Computed values

HSE06 + transition-state theory with r2SCAN prefactors gives an O vacancy holding two H in amorphous InGaZnO4 (cooled at 270 K/ps) (mean over sites) (remark: a learned potential made the glass; not checked against measurements; in r2SCAN it would probably ionise first at some sites) a log10 of the lowest-barrier hop's rate per second (charge 0, H moves among the metals, at 100 °C) of 0.5.

HISS + transition-state theory with r2SCAN prefactors predicts that interstitial F in amorphous In-Ga-Zn oxide (In:Ga:Zn = 5:1:3) (mean over sites) (remark: a learned potential made the glass; not checked against measurements; a lower hop is often missed; one hop doesn't show how mobile it is) has a log10 of the lowest-barrier hop's rate per second (charge -1, F moves to another place, at 100 °C) of -1.3, a log10 of the lowest-barrier hop's rate per second (charge -1, F moves to another place, at 250 °C) of 2.8 and a log10 of the lowest-barrier hop's rate per second (charge -1, F moves to another place, at 400 °C) of 5.1.

r2SCAN + transition-state theory gives two H sitting in one O vacancy of amorphous In-Ga-Zn oxide having In:Ga:Zn = 1:1:2 (mean over sites) (remark: a learned potential made the glass; not checked against measurements; in r2SCAN it would probably ionise first at some sites) a log10 of the lowest-barrier hop's rate per second (charge 0, from two H on metals to H2, at 100 °C) of -0.6 and a log10 of the lowest-barrier hop's rate per second (charge 0, from two H on metals to H2, at 250 °C) of 3.4.

DD-PBE0 + transition-state theory with r2SCAN prefactors predicts that H_i in a-In-Sn-Zn-O (In:Sn:Zn = 4:1:1) (mean over sites) (remark: a learned potential made the glass; not checked against measurements) has a log10 of the lowest-barrier hop's rate per second (charge +1, the proton moves to another O, at 100 °C) of 6.3 and a log10 of the lowest-barrier hop's rate per second (charge +1, the proton moves to another O, at 250 °C) of 8.2.

HSE06 + transition-state theory with r2SCAN prefactors predicts that the interstitial N2 molecule in In2O3 (amorphous) (mean over sites beside voids) (remark: a learned potential made the glass; not checked against measurements; a lower hop is often missed; one hop doesn't show how mobile it is) has a log10 of the lowest-barrier hop's rate per second (charge 0, N2 moves to another place, at 100 °C) of -7.2, a log10 of the lowest-barrier hop's rate per second (charge 0, N2 moves to another place, at 250 °C) of -1.6 and a log10 of the lowest-barrier hop's rate per second (charge 0, N2 moves to another place, at 400 °C) of 1.5.

r2SCAN + transition-state theory gives an intact N2 molecule in the interstitial space of amorphous In–Ga–Zn oxide (In/Ga/Zn = 3/1/2) (mean over sites beside voids) (remark: a learned potential made the glass; not checked against measurements; a lower hop is often missed; one hop doesn't show how mobile it is) a log10 of the lowest-barrier hop's rate per second (charge 0, N2 moves to another place, at 100 °C) of -10.6, a log10 of the lowest-barrier hop's rate per second (charge 0, N2 moves to another place, at 250 °C) of -4.0 and a log10 of the lowest-barrier hop's rate per second (charge 0, N2 moves to another place, at 400 °C) of -0.4.

r2SCAN + transition-state theory gives interstitial H in amorphous Al-Sn-Zn oxide (Al:Sn:Zn = 1:2:4) (mean over sites) (remark: a learned potential made the glass; not checked against measurements; in r2SCAN it would probably ionise first at some sites; leaves out hops that are too fast for the theory, which lowers the mean) a log10 of the lowest-barrier hop's rate per second (charge -1, H moves among the metals, at 100 °C) of 3.2, a log10 of the lowest-barrier hop's rate per second (charge -1, H moves among the metals, at 250 °C) of 6.0 and a log10 of the lowest-barrier hop's rate per second (charge -1, H moves among the metals, at 400 °C) of 7.6.

HISS + transition-state theory with r2SCAN prefactors predicts that an O vacancy capturing one H in amorphous Ga-Sn-O (Ga:Sn = 1:1) (mean over sites) (remark: a learned potential made the glass; not checked against measurements) has a log10 of the lowest-barrier hop's rate per second (charge +1, from H on metal to a hydroxyl, at 100 °C) of -3.7, a log10 of the lowest-barrier hop's rate per second (charge +1, from H on metal to a hydroxyl, at 250 °C) of 1.0 and a log10 of the lowest-barrier hop's rate per second (charge +1, from H on metal to a hydroxyl, at 400 °C) of 3.7.

HSE06 + transition-state theory with r2SCAN prefactors gives two H sitting in one O vacancy of amorphous In-Ga-Zn oxide having In:Ga:Zn = 1:1:4 (mean over sites) (remark: a learned potential made the glass; not checked against measurements) a log10 of the lowest-barrier hop's rate per second (charge 0, from two H on metals to one H on metal and a hydroxyl, at 100 °C) of -6.2, a log10 of the lowest-barrier hop's rate per second (charge 0, from two H on metals to one H on metal and a hydroxyl, at 250 °C) of -0.8 and a log10 of the lowest-barrier hop's rate per second (charge 0, from two H on metals to one H on metal and a hydroxyl, at 400 °C) of 2.3.

HSE06 + transition-state theory with r2SCAN prefactors predicts that two H sitting in one O vacancy of amorphous In-Ga-Zn oxide having In:Ga:Zn = 1:4:1 (mean over sites) (remark: a learned potential made the glass; not checked against measurements) has a log10 of the lowest-barrier hop's rate per second (charge 0, H moves among the metals, at 100 °C) of 1.3.

DD-PBE0 + transition-state theory with r2SCAN prefactors gives hydrogen interstitial (H_i) in amorphous In-Sc oxide with In:Sc = 5:1 (mean over sites) (remark: a learned potential made the glass; not checked against measurements; only 4 of 12 sites gave a value; in r2SCAN it would probably ionise first at most sites) a log10 of the lowest-barrier hop's rate per second (charge -1, from H on metal to a hydroxyl, at 100 °C) of 0.1, a log10 of the lowest-barrier hop's rate per second (charge -1, from H on metal to a hydroxyl, at 250 °C) of 3.9 and a log10 of the lowest-barrier hop's rate per second (charge -1, from H on metal to a hydroxyl, at 400 °C) of 6.0.

HISS + transition-state theory with r2SCAN prefactors predicts that interstitial H in amorphous In-Ga-Zn oxide (In:Ga:Zn = 10:1:1) (mean over sites) (remark: a learned potential made the glass; not checked against measurements; in r2SCAN it would probably ionise first at some sites) has a log10 of the lowest-barrier hop's rate per second (charge -1, H moves among the metals, at 100 °C) of 0.2, a log10 of the lowest-barrier hop's rate per second (charge -1, H moves among the metals, at 250 °C) of 3.9 and a log10 of the lowest-barrier hop's rate per second (charge -1, H moves among the metals, at 400 °C) of 6.0.

HISS + transition-state theory with r2SCAN prefactors gives an O vacancy holding one H in amorphous In-Al-Zn oxide (In:Al:Zn = 3:1:2) (mean over sites) (remark: a learned potential made the glass; not checked against measurements; in r2SCAN it would probably ionise first at some sites) a log10 of the lowest-barrier hop's rate per second (charge +1, from H on metal to a hydroxyl, at 100 °C) of -2.0, a log10 of the lowest-barrier hop's rate per second (charge +1, from H on metal to a hydroxyl, at 250 °C) of 2.3 and a log10 of the lowest-barrier hop's rate per second (charge +1, from H on metal to a hydroxyl, at 400 °C) of 4.7.

DD-PBE0 + transition-state theory with r2SCAN prefactors gives an O vacancy in amorphous Sn-Zn oxide (Sn:Zn = 1:1) (mean over sites) (remark: a learned potential made the glass; not checked against measurements) a log10 of the lowest-barrier hop's rate per second (charge +2, the vacancy moves, at 100 °C) of 5.7, a log10 of the lowest-barrier hop's rate per second (charge +2, the vacancy moves, at 250 °C) of 7.8 and a log10 of the lowest-barrier hop's rate per second (charge +2, the vacancy moves, at 400 °C) of 8.9.

DD-PBE0 + transition-state theory with r2SCAN prefactors gives O vacancy in amorphous In–Si–O with a cation ratio In:Si of 14:1 (mean over sites) (remark: a learned potential made the glass; not checked against measurements; leaves out hops that are too fast for the theory, which lowers the mean) a log10 of the lowest-barrier hop's rate per second (charge +2, the vacancy moves, at 100 °C) of 4.3, a log10 of the lowest-barrier hop's rate per second (charge +2, the vacancy moves, at 250 °C) of 6.7 and a log10 of the lowest-barrier hop's rate per second (charge +2, the vacancy moves, at 400 °C) of 8.0.

HISS + transition-state theory with r2SCAN prefactors gives an O vacancy holding two H in amorphous Ga-Zn oxide (Ga:Zn = 1:5) (mean over sites) (remark: a learned potential made the glass; not checked against measurements) a log10 of the lowest-barrier hop's rate per second (charge 0, from two H on metals to H2, at 100 °C) of -17.5, a log10 of the lowest-barrier hop's rate per second (charge 0, from two H on metals to H2, at 250 °C) of -8.4 and a log10 of the lowest-barrier hop's rate per second (charge 0, from two H on metals to H2, at 400 °C) of -3.4.